Simulation summary

| Formula | System | Theory | Remark | log₁₀ of the uptake selectivity ratio, oxidized Cu over SiO2, at 150 °C | log₁₀ of the uptake selectivity ratio, oxidized Cu over SiO2, at 250 °C | log₁₀ of the uptake selectivity ratio, oxidized Cu over SiO2, at 350 °C |
|---|---|---|---|---|---|---|
| Cu2O(100) with 5.6 bridging OH per nm² (a model of copper's native oxide) versus amorphous SiO2 with 4.1 OH per nm² | initial uptake of HfCl4 after the inhibitor butanethiol (100 Pa; a full layer wherever it stays), precursor at 10 Pa | transition-state theory on r2SCAN+rVV10 (no better than guessing on published processes) | this method missed its lab check on sticking probabilities; first steps on ideal surfaces, not a film's selectivity; one patch of a glass that a learned potential made; the slab has a lower form; this approach missed its lab check on selectivity; uptake on oxidised Cu may be too low | -43.4 | -35.9 | -30.7 |